Simulation summary

The (10-11) face of Ti₂Pt₃Zn₂ [R-3m, rhombohedral] (11.2 Å film) was studied in DFT-LDA, where its density of states within about 0.2 eV of the Fermi level equals 0.597 states/eV per atom.
Within HSE, the (10-10) face of ScTi₂Zn₆ [P6/mmm, hexagonal] (19.1 Å film) is found to have a density of states within about 0.2 eV of the Fermi level of 0.629 states/eV per atom.
Within HSE, NbCoSi [P4/nmm, tetragonal] is found to have a density of states within about 0.2 eV of the Fermi level of 0.334 states/eV per atom.
Within DFT-LDA, a thin (111)-oriented layer of CoPt₃ (about 11 Å thick, with Fe for the outermost Co) is found to have a density of states within about 0.2 eV of the Fermi level of 1.445 states/eV per atom, a spin polarisation near the Fermi level of -38.84 % and a largest spin moment on one atom of 3.229 μB.
The (10-10) face of MgNi₃ [P6₃/mmc, hexagonal] (8.9 Å film) was studied in PBEsol+SOC, where its density of states within about 0.2 eV of the Fermi level equals 1.109 states/eV per atom, its largest spin moment on one atom equals 0.464 μB and its largest orbital moment on one atom, in size equals 0.052 μB.
The (11-20) surface of La2PdCuGe2 [P-6m2] (6.4 Å film) was studied in optB88-vdW, where its density of states within about 0.2 eV of the Fermi level equals 0.793 states/eV per atom.
The (010) surface of ScZr5Rh6 [Cmmm] (13.8 Å film) was studied in r²SCAN+SOC, where its density of states within about 0.2 eV of the Fermi level equals 0.610 states/eV per atom.
Pt₄AgZn₅ [P4/mmm, tetragonal] was studied in r²SCAN+SOC, where its density of states within about 0.2 eV of the Fermi level equals 0.227 states/eV per atom.
The (10-10) face of NiAs-type cobaltous sulfide (5.7 Å film) was studied in r²SCAN+rVV10, where its density of states within about 0.2 eV of the Fermi level equals 0.955 states/eV per atom.
Within GGA-PBEsol, the (11-20) face of Mn₂AuC [R-3m, rhombohedral] (8.6 Å film) is found to have a density of states within about 0.2 eV of the Fermi level of 0.628 states/eV per atom, a spin polarisation near the Fermi level of -26.29 % and a largest spin moment on one atom of 2.607 μB.
Within r²SCAN, the (11-20) surface of SrYAu2Zn2 [P-3m1] (9.1 Å film) (remark: doubtful) is found to have a density of states within about 0.2 eV of the Fermi level of 0.734 states/eV per atom.
Within r²SCAN, the (10-10) surface of Pd2AgSn2 [P-3m1] (7.8 Å film) is found to have a density of states within about 0.2 eV of the Fermi level of 0.364 states/eV per atom.
Within GGA-PBEsol, the (111) face of L12 Pt₃Sn [Pm-3m, cubic] (9.3 Å film) is found to have a density of states within about 0.2 eV of the Fermi level of 0.824 states/eV per atom.
Within r²SCAN, SrY₄Rh₅ [P4/mmm, tetragonal] (remark: doubtful) is found to have a density of states within about 0.2 eV of the Fermi level of 0.472 states/eV per atom.
Within r²SCAN, the (110) face of TaW₅ [C2/m, monoclinic] (12.0 Å film) is found to have a density of states within about 0.2 eV of the Fermi level of 0.574 states/eV per atom.
A thin (11-20)-oriented layer of V₂IrC (about 7 Å thick (on the ordered crystal's own axes), with Ru for the outermost Ir) was studied in HSE, where its density of states within about 0.2 eV of the Fermi level equals 0.500 states/eV per atom.
Within GGA-PBEsol, the (11-20) surface of CrTiSiN [R3m] (8.7 Å film) is found to have a density of states within about 0.2 eV of the Fermi level of 0.760 states/eV per atom, a spin polarisation near the Fermi level of 5.04 % and a largest spin moment on one atom of 0.895 μB.
Within r²SCAN, the (100) face of LaAu₂ZnGa [I-4m2, tetragonal] (8.6 Å film) is found to have a density of states within about 0.2 eV of the Fermi level of 0.652 states/eV per atom.
The (110) face of MgNbCo₂ [P4/mmm, tetragonal] (4.3 Å film) was studied in r²SCAN, where its density of states within about 0.2 eV of the Fermi level equals 0.734 states/eV per atom, its spin polarisation near the Fermi level equals -6.80 % and its largest spin moment on one atom equals 0.939 μB.
Within r²SCAN+D4, the (11-20) face of BaMgAu₂Al₂ [P-3m1, trigonal] (4.5 Å film) is found to have a density of states within about 0.2 eV of the Fermi level of 0.551 states/eV per atom.
Within GGA-PBEsol, the (100) face of Cu₈In [I4/mmm, tetragonal] (15.5 Å film) (remark: doubtful) is found to have a density of states within about 0.2 eV of the Fermi level of 0.354 states/eV per atom.
Within r²SCAN, the (001) surface of Pd4Au3 [Immm] (9.9 Å film) is found to have a density of states within about 0.2 eV of the Fermi level of 1.032 states/eV per atom.
Within r²SCAN, the (010) face of Ba₂In [Pnma, orthorhombic] (5.8 Å film) is found to have a density of states within about 0.2 eV of the Fermi level of 0.866 states/eV per atom.
Within r²SCAN+SOC, the (110) surface of HfZrBi [I4mm] (5.3 Å film) (remark: doubtful) is found to have a density of states within about 0.2 eV of the Fermi level of 0.942 states/eV per atom.
The (100) surface of LaRhNiSi2 [I-4m2] (6.1 Å film) was studied in GGA-PBEsol, where its density of states within about 0.2 eV of the Fermi level equals 0.757 states/eV per atom.
Within HSE, the (101) face of HfZr₄Zn [P4/mmm, tetragonal] (12.2 Å film) is found to have a density of states within about 0.2 eV of the Fermi level of 0.926 states/eV per atom.
Within GGA-PBEsol, the (100) face of Ru₂Co₂NiSi₁₀ [C2/m, monoclinic] (9.1 Å film) is found to have a density of states within about 0.2 eV of the Fermi level of 0.440 states/eV per atom.
The (110) face of V₅Al₄ [I4/mmm, tetragonal] (6.1 Å film) was studied in r²SCAN+D3(BJ), where its density of states within about 0.2 eV of the Fermi level equals 0.678 states/eV per atom.
The (100) face of WTaAs₃ [C2/m, monoclinic] (16.6 Å film) was studied in HSE, where its density of states within about 0.2 eV of the Fermi level equals 0.350 states/eV per atom.
Within HSE, the (100) surface of BaPt2As2 [I4/mmm] (4.5 Å film) is found to have a density of states within about 0.2 eV of the Fermi level of 0.732 states/eV per atom.
The (001) face of V₇Mo₂ [C2/m, monoclinic] (8.5 Å film) was studied in SCAN+rVV10, where its density of states within about 0.2 eV of the Fermi level equals 1.367 states/eV per atom.
Within SG4, In₂BiTe [Cmcm, orthorhombic] is found to have a density of states within about 0.2 eV of the Fermi level of 0.324 states/eV per atom.